Computed values

With HSE12s, we obtain for Ti2Co2SiGe (Pm) (Pm order with 42% unlike pairs) (remark: doubtful: it includes the strain energy of another functional's geometry) an energy relative to the Pmc21 order with 25% unlike pairs of -0.666 meV/atom.